First-principles data

Q: What does PET-MAD corrected by r2SCAN, by heating in classical dynamics give for monoclinic HfSrSiO₅ (space group C2/c, #15) (temperature: 1200)?
A: The temperature of its mean structure's first change of symmetry in dynamics under a potential corrected by DFT is 112 K.

Task: estimate the PET-MAD corrected by r2SCAN, by heating in classical dynamics result for triclinic V₂BeO₆ (space group P1̄, #2) (temperature: 800).
Answer: temperature of its mean structure's first change of symmetry in dynamics under a potential corrected by DFT 75 K

Q: What does PET-OMAD corrected by PBEsol, by heating in classical dynamics give for tetragonal V₂MgO₆ (space group I4/mmm, #139) (temperature: 800)?
A: The temperature of its mean structure's first change of symmetry in dynamics under a potential corrected by DFT is 75 K.

Task: estimate the PET-MAD corrected by r2SCAN, by heating in classical dynamics result for orthorhombic Ti₃SrBa₂O₉ (space group Cmm2, #35).
Answer: temperature of its mean structure's first change of symmetry in dynamics under a potential corrected by DFT 188 K

Q: What does PET-MAD corrected by r2SCAN, by heating in classical dynamics give for high-temperature hexagonal Al₂BaO₄ (temperature: 1200)?
A: The temperature of its mean structure's first change of symmetry in dynamics under a potential corrected by DFT is 188 K.